{"formula": "Co3Rh5", "sg": "Amm2", "xc": "DFT (r2SCAN)", "G [GPa]": 108, "E-modulus [GPa]": 282}
{"formula": "VTcO4", "sg": "I41md", "xc": "r²SCAN+U", "G [GPa]": 114.3, "E-modulus [GPa]": 298}
{"formula": "Cu2ZnMn(AsO4)2", "sg": "C2/m", "xc": "r²SCAN+U", "G [GPa]": 44, "E-modulus [GPa]": 119}
{"formula": "Mn5BeB2", "sg": "I4/mcm", "xc": "DFT (r2SCAN)", "G [GPa]": 135, "E-modulus [GPa]": 314}
{"formula": "BaCu2S2", "sg": "P-3m1", "xc": "r²SCAN+rVV10", "G [GPa]": 25, "E-modulus [GPa]": 68}
{"formula": "Ni4Al2O7", "sg": "P-3m1", "xc": "r²SCAN+U+rVV10", "G [GPa]": 74, "E-modulus [GPa]": 187}
{"formula": "V2PdAu2", "sg": "C2/m", "xc": "DFT (r2SCAN)", "G [GPa]": 67, "E-modulus [GPa]": 174}
{"formula": "Li6Mn2ON2S", "sg": "Pc", "xc": "DFT (r2SCAN)", "G [GPa]": 49, "E-modulus [GPa]": 118}
{"formula": "Co3NiIr5Pt", "sg": "Pm", "xc": "DFT (r2SCAN)", "G [GPa]": 147, "E-modulus [GPa]": 377}
{"formula": "Zn2GaMoO5", "sg": "P3m1", "xc": "DFT (r2SCAN)", "G [GPa]": 40, "E-modulus [GPa]": 113}
{"formula": "TlSb", "sg": "F-43m", "xc": "r²SCAN+rVV10", "G [GPa]": 16, "E-modulus [GPa]": 42}
{"formula": "Ti2AuIn", "sg": "I4/mmm", "xc": "DFT (PBEsol)", "G [GPa]": 46, "E-modulus [GPa]": 123}
{"formula": "Ba2MgC6O6N6", "sg": "R-3", "xc": "DFT (r2SCAN)", "G [GPa]": 35, "E-modulus [GPa]": 89}
{"formula": "powellite (calcium molybdenum oxide)", "xc": "DFT (r2SCAN)", "G [GPa]": 41, "E-modulus [GPa]": 105, "experiment": "shear modulus 39.84 GPa (293 K, Hill average from single-crystal elastic constants), Young's modulus 103 GPa"}
{"formula": "PtCu22Au4", "sg": "F-43m", "xc": "DFT (r2SCAN)", "G [GPa]": 49, "E-modulus [GPa]": 133}
{"formula": "LuCuTe2", "sg": "R-3m", "xc": "r²SCAN+rVV10", "G [GPa]": 15, "E-modulus [GPa]": 40}
{"formula": "Pr2Co2Al", "sg": "Immm", "xc": "DFT (r2SCAN)", "G [GPa]": 23, "E-modulus [GPa]": 61}
{"formula": "LiWO2", "sg": "C2/c", "xc": "r²SCAN+U", "G [GPa]": 40, "E-modulus [GPa]": 106}
{"formula": "LaMnCo8Si4", "sg": "I4/mcm", "xc": "DFT (r2SCAN)", "G [GPa]": 73, "E-modulus [GPa]": 195}
{"formula": "Sc2VN3", "sg": "C2/m", "xc": "DFT (r2SCAN)", "G [GPa]": 163, "E-modulus [GPa]": 394}
{"formula": "Mg2Mo3O8", "sg": "P63mc", "xc": "r²SCAN+U", "G [GPa]": 84, "E-modulus [GPa]": 219}
{"formula": "manganese bismuthide", "sg": "P4/mmm", "xc": "DFT (r2SCAN)", "G [GPa]": 15, "E-modulus [GPa]": 40}
{"formula": "InWO4", "sg": "Cmmm", "xc": "r²SCAN+U", "G [GPa]": 92, "E-modulus [GPa]": 241}
{"formula": "Na2TeI6", "sg": "P312", "xc": "r²SCAN+rVV10", "G [GPa]": 4, "E-modulus [GPa]": 11}